Simulation summary

* monoclinic Lu3In2N5 (C2/m, monoclinic): SevenNet-l3i5 (machine-learned potential) lowest optical phonon at the zone centre (negative if imaginary) 91.01 cm⁻¹
* tetragonal Ga4AlSb5 (I-4, tetragonal): r2SCAN+D3(BJ) hole mass (harmonic mean over directions) 0.096 m_e